Formula	Symmetry	Functional	Result	lab value
rutile titanium dioxide	-	DD-r²SCANH	calculated band gap 3.45 eV	band gap = 3.0 eV (rutile, direct)
Cd(IO3)2	P21	PBEsol, of the electrons alone, at long wavelengths	index of refraction 2.090; birefringence 0.227	-